## Mg2RuFeO6 (R3, No. 146), R3 order with 23% unlike pairs
DFT-HSE06 results
remark: doubtful: the run may have ended in a false, metastable or unconverged electronic or spin state
max. atomic spin moment ms: 4.162 Bohr magnetons

## MoInO4 (Cmmm)
HSEsol results
max. atomic spin moment ms: 0.909 Bohr magnetons

## MnGeO2 (Cmc21), +2% biaxial strain in the (010) plane
mBJ results
max. atomic spin moment ms: 4.365 Bohr magnetons

## Cs4IrS4 (C2/m, No. 12), +3% uniaxial strain along [100]
HLE17 results
remark: not the ground state
max. atomic spin moment ms: 0.381 Bohr magnetons

## CoPt3 (Pm-3m), +1.5% uniaxial strain along [110]
DFT-PBEsol results
max. atomic spin moment ms: 1.917 Bohr magnetons
uniaxial stress (tension positive): 4.068 GPa
measured: unstrained CoPt3 (L1_2 ordered, Pm-3m): ordered moment 1.64 μB (for Co, bulk, chemically ordered, polarized neutron scattering)

## CrAl (Fd-3m, No. 227)
DFT-r2SCAN results
max. atomic spin moment ms: 2.870 Bohr magnetons
local orbital moment on the most magnetic species: -0.012 Bohr magnetons

## Sc2MnTeO8 (Cmmm, No. 65), spins alternating (010) planes
TPSSh results
max. atomic spin moment ms: 2.854 Bohr magnetons
median optical transition energy E_med: 7.442 eV

## Ti2CoN2 (I4/mmm), on the lattice of Hf2CoN2
DFT-HSE06 results
remark: doubtful
max. atomic spin moment ms: 1.464 Bohr magnetons

## BaRhBiO6 (P312, No. 149)
DFT-r2SCAN results
max. atomic spin moment ms: 1.069 Bohr magnetons

## beta-oxygen (O), at 1.5 GPa
r2SCAN+D3(BJ)+SOC results
max. atomic spin moment ms: 0.832 Bohr magnetons
largest orbital moment magnitude on any atom: 0.000 Bohr magnetons

## Hf3VS8 (R-3m, No. 166)
HSE06+D3(BJ) results
remark: doubtful
max. atomic spin moment ms: 1.391 Bohr magnetons

## TaCoPd6 (P-6m2, No. 187)
DFT-HSE06 results
max. atomic spin moment ms: 2.397 Bohr magnetons

## Ba6Ni5O15 (R32, No. 155)
vdW-DF2 results
max. atomic spin moment ms: 1.481 Bohr magnetons

## CoAlF6 (R-3), on the lattice of IrAlF6
DFT-HSE06 results
max. atomic spin moment ms: 3.357 Bohr magnetons

## Fe3As2O8 (P-1), +2% biaxial strain in the (001) plane
DFT-r2SCAN results
max. atomic spin moment ms: 3.492 Bohr magnetons
strain energy: 4.892 meV per atom
average in-plane stress (σxx + σyy)/2 (tensile > 0): 3.171 GPa

## La3Cr2N6 (I4/mmm, No. 139), spins alternating (100) planes
DFT-r2SCAN results
remark: doubtful: a label or description may not fit the structure that was computed
max. atomic spin moment ms: 1.626 Bohr magnetons
energy relative to the FM-initialized state: -3.66 meV per Cr atom

## PbVO3 (P21/m, No. 11), spins ferromagnetic
DFT-HSE06 results
max. atomic spin moment ms: 1.028 Bohr magnetons

## MnN2Se2 (P-3m1), +1.5% biaxial strain in the (0001) plane
r2SCAN+rVV10 results
max. atomic spin moment ms: 3.374 Bohr magnetons
strain energy: 1.512 meV per atom
average in-plane stress (σxx + σyy)/2 (tensile > 0): 1.058 GPa

## KNaMnH6 (P4/nmm, No. 129)
DFT-r2SCAN results
max. atomic spin moment ms: 2.353 Bohr magnetons

## NpSO5, two-dimensional crystal
DFT-HSE06 results
max. atomic spin moment ms: 0.786 Bohr magnetons

## Cs3RbRhO4 (Cm, No. 8), +5.4% shear strain between [010] and [100]
M08-HX results
max. atomic spin moment ms: 1.929 Bohr magnetons

## LaFeN2 (P3121, No. 152)
DFT-HSE06 results
max. atomic spin moment ms: 2.755 Bohr magnetons

## Ag2Cr2SnS6 (C2)
DFT-HSE06 results
max. atomic spin moment ms: 3.033 Bohr magnetons

## TiCoNiAl (F-43m)
MVS results
remark: doubtful
max. atomic spin moment ms: 1.286 Bohr magnetons